Relaxed structures from a DFT study of Bi on Au's site at the 1/2⟨110⟩ 60° dislocation in Au (Fm-3m)

They can include metastable forms and reference structures, such as a clean host or a free molecule. Learned potentials proposed many of the starting structures, and made any amorphous part.

The defect in the dipole's cell (Au629Bi), relaxed in PBEsol with the first 426 atoms held:
630
Lattice="43.9403 0 -0.7218 1.2405 28.2963 0.7132 0 0 8.6613" pbc="T T T"
Au 30.898 0.944 -0.379
Au 36.045 0.956 -0.277
Au 27.482 3.318 -0.309
Au 32.586 3.256 -0.284
Au 22.343 3.484 -0.265
Au 42.462 10.467 -0.264
Au 44.093 12.923 -0.321
Au 37.706 3.279 -0.156
Au 29.203 5.614 -0.243
Au 34.266 5.583 -0.192
Au 24.117 5.735 -0.234
Au 30.933 7.942 -0.177
Au 25.957 8.037 -0.189
Au 40.888 8.031 -0.162
Au 37.557 10.347 -0.157
Au 39.202 12.779 -0.186
Au 40.848 15.215 -0.201
Au 42.473 17.647 -0.219
Au 41.219 1.049 -0.068
Au 39.33 5.637 -0.109
Au 35.922 7.942 -0.146
Au 32.637 10.303 -0.128
Au 27.719 10.375 -0.126
Au 29.42 12.727 -0.066
Au 34.316 12.698 -0.105
Au 35.974 15.122 -0.09
Au 37.597 17.567 -0.061
Au 42.842 3.41 -0.025
Au 31.095 15.093 -0.016
Au 32.749 17.485 0.031
Au 39.181 20.022 -0.03
Au 34.386 19.933 0.081
Au 32.21 22.332 0.143
Au 37.485 22.38 0.122
Au 33.931 24.628 0.185
Au 3.418 10.666 0.269
Au 39.146 24.696 0.317
Au 30.442 26.945 0.264
Au 35.608 26.94 0.29
Au 1.867 8.208 0.388
Au 1.799 15.387 0.369
Au 40.818 26.998 0.543
Au 42.774 22.468 0.58
Au 0.494 5.775 0.713
Au 44.384 24.811 0.692
Au 2.457 1.239 0.805
Au 4.097 3.591 0.917
Au 33.466 0.942 1.093
Au 28.332 0.979 1.065
Au 7.662 1.351 1.085
Au 30.035 3.273 1.136
Au 35.143 3.259 1.212
Au 24.919 3.391 1.15
Au 19.751 3.582 1.217
Au 31.735 5.588 1.218
Au 26.666 5.664 1.198
Au 21.545 5.822 1.233
Au 5.761 5.899 1.224
Au 43.357 8.107 1.224
Au 40.011 10.398 1.245
Au 41.647 12.837 1.196
Au 43.294 15.285 1.17
Au 38.634 0.983 1.28
Au 9.334 3.659 1.262
Au 14.542 3.7 1.284
Au 36.798 5.597 1.295
Au 16.305 5.97 1.303
Au 33.429 7.931 1.283
Au 28.44 7.978 1.257
Au 38.409 7.977 1.301
Au 23.492 8.119 1.263
Au 18.646 8.322 1.307
Au 30.175 10.324 1.317
Au 35.1 10.313 1.308
Au 36.76 12.731 1.304
Au 38.409 15.168 1.304
Au 40.026 17.601 1.315
Au 41.597 20.023 1.274
Au 43.805 1.14 1.448
Au 40.27 3.332 1.357
Au 41.872 5.698 1.374
Au 11.007 5.981 1.366
Au 9.122 8.33 1.445
Au 13.89 8.419 1.369
Au 31.869 12.694 1.362
Au 33.537 15.089 1.395
Au 35.174 17.517 1.433
Au 10.721 10.801 1.496
Au 36.775 19.988 1.486
Au 4.005 22.616 1.545
Au 2.067 27.171 1.468
Au 5.866 10.718 1.619
Au 7.485 13.149 1.627
Au 9.132 15.587 1.625
Au 32.012 19.907 1.557
Au 7.477 20.34 1.625
Au 34.857 22.341 1.558
Au 31.326 24.63 1.641
Au 5.604 24.982 1.56
Au 7.237 27.334 1.633
Au 4.296 8.295 1.67
Au 4.246 15.476 1.737
Au 5.88 17.917 1.686
Au 2.531 20.204 1.712
Au 40.108 22.419 1.679
Au 36.535 24.66 1.654
Au 33.023 26.926 1.703
Au 0.971 10.565 1.813
Au 2.598 13.026 1.765
Au 0.98 17.745 1.847
Au 38.207 26.967 1.826
Au 41.772 24.726 1.986
Au 43.414 27.073 2.108
Au 1.488 3.501 2.22
Au 3.093 5.848 2.314
Au 5.052 1.319 2.366
Au 30.898 0.944 2.508
Au 36.045 0.956 2.61
Au 10.262 1.38 2.627
Au 27.482 3.318 2.578
Au 32.586 3.256 2.603
Au 22.343 3.484 2.622
Au 6.723 3.623 2.591
Au 29.203 5.614 2.644
Au 42.462 10.467 2.623
Au 44.093 12.923 2.566
Au 44.024 20.101 2.555
Au 37.706 3.279 2.731
Au 11.938 3.695 2.737
Au 17.148 3.66 2.698
Au 34.266 5.583 2.695
Au 24.117 5.735 2.653
Au 18.942 5.908 2.709
Au 30.933 7.942 2.711
Au 35.922 7.942 2.741
Au 25.957 8.037 2.698
Au 40.888 8.031 2.725
Au 21.054 8.219 2.725
Au 37.557 10.347 2.73
Au 39.202 12.779 2.701
Au 40.848 15.215 2.687
Au 42.473 17.647 2.668
Au 41.219 1.049 2.819
Au 39.33 5.637 2.779
Au 8.383 5.939 2.796
Au 13.651 5.997 2.784
Au 11.514 8.386 2.846
Au 16.263 8.397 2.781
Au 32.637 10.303 2.759
Au 27.719 10.375 2.761
Au 29.42 12.727 2.821
Au 34.316 12.698 2.782
Au 35.974 15.122 2.797
Au 37.597 17.567 2.826
Au 42.842 3.41 2.863
Au 13.146 10.839 2.897
Au 31.095 15.093 2.871
Au 32.749 17.485 2.918
Au 39.181 20.022 2.857
Au 1.439 22.538 2.922
Au 3.031 24.902 2.941
Au 6.713 8.3 2.967
Au 8.297 10.752 2.992
Au 9.92 13.196 3.019
Au 34.386 19.933 2.969
Au 32.21 22.332 3.03
Au 37.485 22.38 3.009
Au 6.548 22.679 3.028
Au 4.653 27.264 2.984
Au 5.044 13.1 3.134
Au 6.69 15.538 3.118
Au 8.333 17.971 3.086
Au 4.998 20.283 3.091
Au 33.931 24.628 3.072
Au 8.168 25.039 3.072
Au 3.418 10.666 3.156
Au 3.428 17.845 3.199
Au 39.146 24.696 3.204
Au 30.442 26.945 3.151
Au 35.608 26.94 3.177
Au 9.827 27.364 3.191
Au 1.867 8.208 3.275
Au 1.799 15.387 3.256
Au 40.818 26.998 3.43
Au 42.774 22.468 3.467
Au 0.494 5.775 3.6
Au 44.384 24.811 3.579
Au 2.457 1.239 3.692
Au 4.097 3.591 3.804
Au 33.466 0.942 3.98
Au 28.332 0.979 3.952
Au 7.662 1.351 3.972
Au 30.035 3.273 4.023
Au 24.919 3.391 4.037
Au 35.143 3.259 4.099
Au 19.751 3.582 4.104
Au 9.334 3.659 4.149
Au 31.735 5.588 4.105
Au 26.666 5.664 4.085
Au 21.545 5.822 4.12
Au 5.761 5.899 4.111
Au 28.44 7.978 4.144
Au 43.357 8.107 4.111
Au 40.011 10.398 4.132
Au 41.647 12.837 4.083
Au 43.294 15.285 4.057
Au 38.634 0.983 4.167
Au 40.27 3.332 4.244
Au 14.542 3.7 4.171
Au 36.798 5.597 4.182
Au 16.305 5.97 4.191
Au 33.429 7.931 4.17
Au 38.409 7.977 4.188
Au 23.492 8.119 4.15
Au 18.646 8.322 4.194
Au 30.175 10.324 4.204
Au 35.1 10.313 4.195
Au 31.869 12.694 4.249
Au 36.76 12.731 4.191
Au 38.409 15.168 4.191
Au 40.026 17.601 4.202
Au 41.597 20.023 4.161
Au 43.805 1.14 4.335
Au 41.872 5.698 4.261
Au 11.007 5.981 4.253
Au 9.122 8.33 4.332
Au 13.89 8.419 4.257
Au 33.537 15.089 4.282
Au 35.174 17.517 4.32
Au 10.721 10.801 4.383
Au 32.012 19.907 4.444
Au 36.775 19.988 4.373
Au 34.857 22.341 4.445
Au 4.005 22.616 4.433
Au 5.604 24.982 4.447
Au 2.067 27.171 4.355
Au 5.866 10.718 4.506
Au 7.485 13.149 4.514
Au 9.132 15.587 4.512
Au 7.477 20.34 4.512
Au 31.326 24.63 4.528
Au 36.535 24.66 4.541
Au 7.237 27.334 4.52
Au 4.296 8.295 4.557
Au 4.246 15.476 4.624
Au 5.88 17.917 4.573
Au 2.531 20.204 4.599
Au 40.108 22.419 4.566
Au 33.023 26.926 4.59
Au 0.971 10.565 4.7
Au 2.598 13.026 4.652
Au 0.98 17.745 4.734
Au 38.207 26.968 4.713
Au 41.772 24.726 4.873
Au 43.414 27.073 4.996
Au 1.488 3.501 5.107
Au 3.093 5.848 5.201
Au 5.052 1.319 5.253
Au 30.898 0.944 5.395
Au 44.024 20.101 5.442
Au 36.045 0.956 5.497
Au 10.262 1.38 5.514
Au 27.482 3.318 5.465
Au 32.586 3.256 5.49
Au 22.343 3.484 5.51
Au 6.723 3.623 5.478
Au 29.203 5.614 5.531
Au 24.117 5.735 5.54
Au 42.462 10.467 5.51
Au 44.093 12.923 5.453
Au 37.706 3.279 5.618
Au 11.938 3.695 5.624
Au 17.148 3.66 5.586
Au 34.266 5.583 5.582
Au 18.942 5.908 5.596
Au 30.933 7.942 5.598
Au 35.922 7.942 5.628
Au 25.957 8.037 5.586
Au 40.888 8.031 5.612
Au 21.054 8.219 5.612
Au 32.637 10.303 5.647
Au 37.557 10.347 5.617
Au 27.719 10.375 5.648
Au 39.202 12.779 5.588
Au 40.848 15.215 5.574
Au 42.473 17.647 5.555
Au 41.219 1.049 5.706
Au 39.33 5.637 5.666
Au 8.383 5.94 5.683
Au 13.651 5.997 5.671
Au 11.514 8.386 5.733
Au 16.263 8.397 5.668
Au 29.42 12.727 5.709
Au 34.316 12.698 5.669
Au 35.974 15.122 5.685
Au 37.597 17.567 5.713
Au 39.181 20.022 5.744
Au 42.842 3.41 5.75
Au 13.145 10.839 5.784
Au 31.095 15.093 5.758
Au 32.749 17.485 5.805
Au 1.439 22.538 5.809
Au 3.031 24.902 5.828
Au 6.713 8.3 5.855
Au 8.297 10.752 5.879
Au 9.92 13.196 5.906
Au 34.386 19.933 5.856
Au 32.21 22.332 5.917
Au 37.485 22.38 5.896
Au 6.548 22.679 5.916
Au 4.653 27.264 5.871
Au 3.418 10.666 6.043
Au 5.044 13.1 6.021
Au 6.69 15.538 6.005
Au 8.333 17.971 5.973
Au 4.998 20.283 5.978
Au 33.931 24.628 5.959
Au 8.168 25.039 5.959
Au 30.442 26.945 6.038
Au 1.799 15.387 6.143
Au 3.428 17.845 6.086
Au 39.146 24.696 6.091
Au 35.608 26.94 6.064
Au 9.827 27.364 6.078
Au 1.867 8.208 6.162
Au 40.818 26.998 6.317
Au 42.774 22.468 6.354
Au 0.494 5.775 6.487
Au 44.384 24.811 6.466
Au 2.457 1.239 6.579
Au 4.097 3.591 6.692
Au 28.332 0.979 6.839
Au 33.466 0.942 6.867
Au 7.662 1.351 6.859
Au 30.035 3.273 6.91
Au 24.919 3.391 6.925
Au 43.294 15.285 6.944
Au 35.143 3.259 6.987
Au 19.751 3.582 6.991
Au 9.334 3.659 7.037
Au 31.735 5.588 6.992
Au 26.666 5.664 6.973
Au 21.545 5.822 7.007
Au 5.761 5.899 6.998
Au 28.44 7.978 7.031
Au 23.492 8.119 7.038
Au 43.357 8.107 6.999
Au 40.011 10.398 7.019
Au 41.647 12.837 6.971
Au 41.597 20.023 7.048
Au 38.634 0.983 7.053
Au 40.27 3.332 7.131
Au 14.542 3.7 7.058
Au 36.798 5.597 7.069
Au 41.872 5.698 7.149
Au 11.007 5.981 7.14
Au 16.305 5.97 7.078
Au 33.429 7.931 7.057
Au 38.409 7.977 7.075
Au 18.646 8.322 7.081
Au 13.89 8.419 7.144
Au 30.175 10.324 7.091
Au 35.1 10.313 7.083
Au 31.869 12.694 7.136
Au 36.76 12.731 7.079
Au 38.409 15.168 7.079
Au 40.026 17.601 7.09
Au 43.805 1.14 7.223
Au 9.122 8.33 7.219
Au 33.537 15.089 7.17
Au 35.174 17.517 7.208
Au 2.067 27.171 7.242
Au 10.721 10.801 7.27
Au 32.012 19.907 7.332
Au 36.775 19.988 7.26
Au 34.857 22.341 7.333
Au 4.005 22.616 7.32
Au 5.604 24.982 7.334
Au 4.296 8.295 7.444
Au 5.866 10.718 7.393
Au 7.485 13.149 7.402
Au 9.132 15.587 7.399
Au 7.477 20.34 7.399
Au 31.326 24.63 7.415
Au 36.535 24.66 7.429
Au 7.237 27.334 7.407
Au 2.598 13.026 7.539
Au 4.246 15.476 7.511
Au 5.88 17.917 7.461
Au 2.531 20.204 7.486
Au 40.108 22.419 7.454
Au 33.023 26.926 7.478
Au 0.971 10.565 7.586
Au 0.98 17.745 7.621
Au 38.207 26.967 7.601
Au 41.772 24.726 7.76
Au 43.414 27.073 7.883
Au 1.488 3.502 7.994
Au 5.052 1.319 8.14
Au 3.093 5.848 8.088
Au 44.024 20.101 8.33
Au 10.262 1.38 8.401
Au 6.723 3.623 8.365
Au 11.938 3.695 8.511
Au 17.148 3.66 8.472
Au 18.942 5.908 8.483
Au 21.054 8.219 8.499
Au 8.383 5.939 8.569
Au 13.651 5.997 8.558
Au 11.514 8.386 8.62
Au 16.263 8.397 8.555
Au 6.713 8.3 8.741
Au 13.146 10.839 8.671
Au 1.439 22.538 8.695
Au 3.031 24.902 8.715
Au 8.297 10.752 8.766
Au 9.92 13.196 8.793
Au 6.548 22.679 8.802
Au 8.168 25.039 8.846
Au 4.653 27.264 8.757
Au 5.044 13.1 8.908
Au 6.69 15.538 8.892
Au 8.333 17.971 8.86
Au 4.998 20.283 8.865
Au 3.428 17.845 8.973
Au 9.827 27.364 8.965
Au 25.77 1.056 -0.357
Au 20.602 1.252 -0.283
Au 24.546 12.893 -0.041
Au 26.219 15.233 0.029
Au 21.36 15.414 0.061
Au 27.901 17.571 0.096
Au 23.046 17.799 0.139
Au 29.649 19.938 0.145
Au 24.88 20.138 0.201
Bi 19.93 20.307 0.238
Au 26.942 22.44 0.22
Au 28.727 24.682 0.23
Au 21.823 22.665 0.292
Au 23.564 24.894 0.313
Au 25.292 27.115 0.329
Au 18.377 25.056 0.371
Au 20.111 27.309 0.413
Au 23.188 1.146 1.12
Au 18.013 1.34 1.201
Au 12.842 1.405 1.222
Au 25.277 10.453 1.322
Au 20.421 10.659 1.354
Au 15.57 10.824 1.417
Au 26.979 12.796 1.389
Au 22.116 12.989 1.419
Au 12.355 13.231 1.532
Au 17.236 13.175 1.467
Au 28.655 15.141 1.452
Au 23.789 15.342 1.489
Au 18.912 15.496 1.525
Au 30.324 17.5 1.51
Au 14.02 15.626 1.56
Au 25.478 17.683 1.562
Au 20.629 17.789 1.618
Au 10.784 18.002 1.618
Au 15.699 17.996 1.603
Au 27.277 20.024 1.618
Au 12.432 20.39 1.643
Au 29.562 22.366 1.625
Au 9.075 22.724 1.626
Au 22.477 20.24 1.698
Au 17.356 20.362 1.715
Au 24.359 22.538 1.707
Au 14.129 22.743 1.711
Au 26.134 24.772 1.719
Au 10.726 25.065 1.708
Au 27.865 27.011 1.737
Au 19.173 22.745 1.788
Au 20.952 24.971 1.796
Au 15.827 25.07 1.8
Au 22.693 27.209 1.816
Au 12.401 27.384 1.83
Au 17.529 27.378 1.874
Au 25.762 1.049 2.531
Au 20.601 1.248 2.604
Au 15.422 1.401 2.664
Au 22.847 10.549 2.777
Au 17.996 10.761 2.828
Au 24.547 12.892 2.845
Au 19.679 13.088 2.887
Au 14.799 13.237 2.94
Au 26.22 15.232 2.914
Au 21.367 15.398 2.963
Au 11.575 15.619 3.031
Au 16.476 15.61 2.983
Au 27.901 17.571 2.981
Au 23.064 17.779 3.028
Au 18.176 17.972 3.038
Au 29.654 19.939 3.029
Au 13.242 18.015 3.051
Au 24.892 20.134 3.102
Au 9.95 20.377 3.069
Au 14.894 20.388 3.12
Au 26.936 22.438 3.11
Au 11.6 22.743 3.116
Au 28.723 24.68 3.119
Au 19.923 20.315 3.164
Au 21.741 22.61 3.178
Au 16.636 22.74 3.192
Au 23.52 24.861 3.201
Au 13.278 25.075 3.211
Au 25.271 27.098 3.217
Au 18.364 25.064 3.269
Au 20.108 27.304 3.301
Au 14.963 27.395 3.31
Au 23.183 1.143 4.006
Au 18.013 1.342 4.087
Au 12.843 1.404 4.11
Au 25.278 10.453 4.209
Au 20.421 10.658 4.243
Au 15.571 10.831 4.303
Au 26.98 12.797 4.276
Au 22.12 12.978 4.31
Au 28.654 15.142 4.34
Au 12.357 13.232 4.418
Au 17.241 13.199 4.352
Au 23.798 15.331 4.378
Au 18.92 15.547 4.407
Au 14.027 15.632 4.445
Au 30.324 17.5 4.396
Au 25.487 17.675 4.45
Au 20.63 17.874 4.476
Au 10.783 18.002 4.505
Au 15.714 18.011 4.488
Au 27.292 20.024 4.505
Au 22.425 20.222 4.55
Au 12.417 20.391 4.533
Au 29.559 22.364 4.512
Au 9.074 22.724 4.514
Au 17.409 20.373 4.567
Au 24.313 22.526 4.589
Au 14.115 22.748 4.603
Au 19.173 22.704 4.641
Au 26.11 24.761 4.603
Au 10.726 25.064 4.595
Au 27.855 27.005 4.622
Au 20.938 24.956 4.683
Au 15.814 25.077 4.691
Au 22.684 27.2 4.702
Au 12.402 27.384 4.717
Au 17.521 27.392 4.76
Au 25.761 1.049 5.416
Au 20.601 1.25 5.49
Au 15.422 1.399 5.556
Au 22.848 10.547 5.667
Au 17.996 10.767 5.711
Au 24.548 12.89 5.735
Au 19.678 13.101 5.767
Au 14.798 13.236 5.825
Au 26.221 15.231 5.806
Au 21.365 15.419 5.827
Au 11.574 15.619 5.916
Au 16.474 15.609 5.867
Au 27.902 17.571 5.872
Au 23.067 17.781 5.907
Au 13.241 18.014 5.934
Au 18.173 17.97 5.929
Au 29.654 19.938 5.923
Au 24.892 20.132 5.96
Au 19.926 20.305 5.97
Au 9.949 20.377 5.961
Au 14.899 20.386 5.983
Au 26.93 22.437 5.992
Au 11.599 22.742 6.008
Au 28.72 24.679 6.003
Au 21.737 22.609 6.069
Au 16.64 22.739 6.067
Au 23.517 24.86 6.088
Au 13.277 25.073 6.104
Au 18.361 25.074 6.13
Au 25.27 27.097 6.102
Au 20.108 27.308 6.185
Au 14.964 27.393 6.202
Au 23.187 1.147 6.892
Au 18.013 1.341 6.975
Au 12.843 1.404 6.997
Au 25.278 10.453 7.097
Au 20.421 10.662 7.127
Au 15.57 10.826 7.188
Au 26.98 12.796 7.164
Au 22.116 12.992 7.193
Au 17.236 13.183 7.237
Au 28.655 15.141 7.227
Au 12.355 13.23 7.304
Au 23.79 15.339 7.266
Au 18.913 15.512 7.29
Au 14.018 15.625 7.33
Au 30.324 17.5 7.284
Au 25.478 17.682 7.342
Au 20.63 17.815 7.335
Au 10.784 18.003 7.391
Au 15.695 17.992 7.373
Au 27.277 20.025 7.393
Au 22.476 20.232 7.402
Au 12.433 20.39 7.419
Au 17.36 20.352 7.42
Au 29.56 22.366 7.399
Au 9.075 22.724 7.402
Au 24.35 22.534 7.47
Au 14.129 22.741 7.492
Au 19.175 22.759 7.492
Au 26.129 24.77 7.487
Au 10.726 25.065 7.483
Au 27.864 27.01 7.507
Au 20.955 24.978 7.571
Au 15.827 25.067 7.582
Au 22.693 27.212 7.589
Au 12.401 27.384 7.605
Au 17.529 27.378 7.651
Au 15.424 1.396 8.441
Au 22.846 10.552 8.552
Au 17.995 10.76 8.599
Au 19.678 13.089 8.656
Au 14.792 13.224 8.712
Au 11.573 15.618 8.804
Au 16.457 15.571 8.757
Au 18.139 17.892 8.813
Au 13.239 18.012 8.824
Au 9.954 20.377 8.846
Au 14.912 20.381 8.882
Au 11.602 22.742 8.892
Au 16.667 22.721 8.958
Au 13.28 25.073 8.987
Au 14.965 27.393 9.086

The defect in the perfect supercell (Au242Bi), relaxed in PBEsol with the first 39 atoms held:
243
Lattice="22.5026 0 1.4436 12.5015 21.2157 1.4436 0 0 8.6613" pbc="T T T"
Au 7.501 7.072 1.444
Au 9.168 9.429 1.444
Au 8.334 4.715 2.887
Au 10.001 7.072 2.887
Au 6.667 9.429 2.887
Au 11.668 9.429 2.887
Au 26.67 9.429 2.887
Au 18.336 11.787 2.887
Au 23.336 11.787 2.887
Au 20.002 14.144 2.887
Au 21.669 16.501 2.887
Au 7.501 7.072 4.331
Au 9.168 9.429 4.331
Au 20.836 11.787 4.331
Au 22.503 14.144 4.331
Au 8.334 4.715 5.774
Au 10.001 7.072 5.774
Au 6.667 9.429 5.774
Au 11.668 9.429 5.774
Au 26.67 9.429 5.774
Au 18.336 11.787 5.774
Au 23.336 11.787 5.774
Au 20.002 14.144 5.774
Au 21.669 16.501 5.774
Au 7.501 7.072 7.218
Au 9.168 9.429 7.218
Au 20.836 11.787 7.218
Au 22.503 14.144 7.218
Au 8.334 4.715 8.661
Au 10.001 7.072 8.661
Au 6.667 9.429 8.661
Au 11.668 9.429 8.661
Au 26.67 9.429 8.661
Au 18.336 11.787 8.661
Au 23.336 11.787 8.661
Au 20.002 14.144 8.661
Au 21.669 16.501 8.661
Au 20.836 11.787 10.105
Au 22.503 14.144 10.105
Au 2.544 0 1.425
Au 7.504 0.001 1.422
Au 12.48 0 1.427
Au 4.174 2.362 1.425
Au 9.164 2.36 1.433
Au 14.156 2.361 1.423
Au 19.138 2.43 1.444
Au 5.835 4.717 1.436
Au 10.829 4.716 1.437
Au 15.828 4.72 1.421
Au 12.498 7.074 1.437
Au 17.496 7.09 1.425
Au 14.168 9.428 1.432
Au 10.832 11.78 1.436
Au 15.835 11.791 1.43
Au 12.504 14.127 1.422
Au 14.169 16.499 1.414
Au 17.42 0 1.452
Au 21.661 2.353 2.848
Au 5.03 0 2.862
Au 9.988 0 2.87
Au 14.951 0.002 2.879
Au 19.995 0 2.892
Au 1.662 2.354 2.857
Au 6.671 2.361 2.872
Au 11.657 2.36 2.872
Au 16.64 2.376 2.869
Au 3.329 4.715 2.871
Au 13.326 4.718 2.871
Au 23.331 4.713 2.866
Au 18.317 4.759 2.872
Au 5 7.073 2.883
Au 14.995 7.078 2.871
Au 20.002 7.086 2.872
Au 25.003 7.072 2.878
Au 16.664 9.441 2.87
Au 21.671 9.434 2.882
Au 8.331 11.782 2.884
Au 13.338 11.777 2.871
Au 28.333 11.782 2.885
Au 9.997 14.13 2.874
Au 15.006 14.141 2.866
Au 24.999 14.141 2.885
Au 29.997 14.131 2.879
Au 11.68 16.458 2.87
Au 16.673 16.5 2.864
Au 26.66 16.493 2.878
Au 31.663 16.471 2.868
Au 13.354 18.843 2.858
Au 28.313 18.846 2.871
Au 33.358 18.784 2.885
Au 18.34 18.856 2.865
Au 23.328 18.855 2.875
Au 2.544 0 4.285
Au 7.506 0 4.315
Au 12.464 0.001 4.314
Au 17.47 0.017 4.306
Au 4.174 2.362 4.306
Au 9.165 2.358 4.32
Au 14.144 2.368 4.312
Au 19.145 2.382 4.298
Au 5.835 4.718 4.321
Au 10.831 4.715 4.325
Au 15.816 4.731 4.31
Au 20.83 4.716 4.303
Au 12.498 7.073 4.324
Au 17.489 7.104 4.313
Au 22.503 7.071 4.315
Au 14.167 9.43 4.321
Au 19.169 9.438 4.321
Au 24.17 9.429 4.326
Au 10.834 11.779 4.322
Au 15.835 11.79 4.319
Au 25.835 11.786 4.33
Au 12.511 14.115 4.309
Au 17.504 14.144 4.321
Au 27.501 14.143 4.325
Au 14.182 16.489 4.303
Au 19.17 16.5 4.321
Au 24.167 16.499 4.326
Au 29.17 16.503 4.315
Au 15.852 18.85 4.302
Au 20.832 18.857 4.319
Au 25.825 18.854 4.318
Au 30.837 18.863 4.301
Au 12.525 21.203 4.289
Au 0.074 0.003 5.699
Au 5.014 0.001 5.75
Au 14.949 0.002 5.739
Au 20 0.004 5.697
Au 1.685 2.372 5.74
Au 16.641 2.376 5.742
Au 21.662 2.356 5.742
Au 23.332 4.714 5.75
Au 18.317 4.761 5.737
Au 11.681 16.459 5.734
Au 13.355 18.843 5.731
Au 33.352 18.837 5.74
Au 9.99 -0.002 5.764
Au 6.67 2.361 5.759
Au 11.657 2.359 5.764
Au 3.341 4.723 5.755
Au 13.327 4.718 5.764
Au 5.004 7.074 5.769
Au 14.995 7.079 5.763
Au 20.003 7.088 5.753
Au 25.003 7.073 5.763
Au 16.664 9.442 5.764
Au 21.671 9.434 5.765
Au 8.331 11.782 5.767
Au 13.337 11.778 5.765
Au 28.335 11.787 5.772
Au 9.998 14.13 5.755
Au 15.005 14.142 5.758
Au 25.003 14.143 5.771
Au 30.001 14.146 5.764
Au 16.673 16.499 5.757
Au 26.671 16.502 5.763
Au 31.67 16.502 5.752
Au 18.339 18.856 5.756
Au 23.327 18.855 5.762
Au 28.335 18.864 5.754
Au 2.53 0.008 7.183
Au 7.499 0 7.201
Au 12.482 -0.001 7.203
Au 17.416 0.001 7.158
Au 4.178 2.365 7.195
Au 9.163 2.358 7.207
Au 14.157 2.359 7.202
Au 19.14 2.434 7.153
Au 5.838 4.719 7.209
Au 10.83 4.716 7.212
Au 15.829 4.72 7.199
Au 20.837 4.746 7.187
Au 12.498 7.074 7.213
Au 17.496 7.092 7.201
Au 22.507 7.085 7.2
Au 14.167 9.429 7.21
Au 19.17 9.437 7.207
Au 24.171 9.433 7.213
Au 10.833 11.78 7.209
Au 15.835 11.792 7.208
Au 25.836 11.787 7.216
Au 12.504 14.129 7.197
Au 17.504 14.143 7.209
Au 27.502 14.144 7.211
Au 14.17 16.499 7.193
Au 19.171 16.499 7.208
Au 24.167 16.499 7.21
Au 29.171 16.505 7.199
Au 15.839 18.857 7.191
Au 20.833 18.856 7.206
Au 25.823 18.855 7.199
Au 30.838 18.866 7.195
Au 5.012 0.002 8.636
Au 9.995 -0.001 8.646
Bi 19.998 0.001 8.626
Au 1.687 2.37 8.636
Au 6.669 2.362 8.647
Au 11.658 2.36 8.648
Au 16.663 2.356 8.635
Au 21.712 2.426 8.627
Au 3.34 4.721 8.648
Au 13.329 4.717 8.648
Au 18.327 4.749 8.636
Au 23.358 4.749 8.638
Au 14.998 7.074 8.647
Au 20.003 7.091 8.644
Au 16.667 9.438 8.648
Au 13.335 11.781 8.649
Au 9.997 14.126 8.644
Au 15.002 14.145 8.643
Au 29.997 14.132 8.647
Au 11.671 16.47 8.632
Au 16.67 16.501 8.641
Au 26.66 16.496 8.647
Au 31.664 16.475 8.635
Au 28.31 18.848 8.636
Au 33.361 18.788 8.594
Au 13.333 18.863 8.626
Au 18.338 18.856 8.642
Au 23.329 18.855 8.648
Au 0.078 0.003 8.655
Au 5.004 7.074 8.659
Au 25.011 7.085 8.652
Au 21.671 9.436 8.655
Au 8.33 11.78 8.656
Au 28.333 11.782 8.657
Au 25 14.142 8.657
Au 20.837 4.742 10.081
Au 22.506 7.084 10.093
Au 19.169 9.437 10.096
Au 24.171 9.432 10.103
Au 25.833 11.783 10.104
Au 17.505 14.143 10.094
Au 27.492 14.13 10.098
Au 19.171 16.5 10.094
Au 24.164 16.498 10.099
Au 29.144 16.467 10.088
Au 30.787 18.791 10.078
Au 15.839 18.858 10.073
Au 20.834 18.857 10.092
Au 25.82 18.852 10.09
Au 27.466 21.21 10.086
